DFT results

crystal & symmetry & method & C_abs/V of a small sphere in water (400–700 nm) [μm²/μm³] & C_abs/V of a small sphere in water (700–1350 nm) [μm²/μm³] \\
\hline
Sr₃Pd₃Sb & Cmcm & r2SCAN & 25 & 8.4 \\
Pd₃Ag₂Au₄ & C2/m & r2SCAN & 21 & 5.9 \\
Ba2Ni9B6 & R-3c & r2SCAN & 19 & 5.9 \\
BaEuAg₂S₂F₂ & P4mm & r2SCAN & 2.3 & 1.6 \\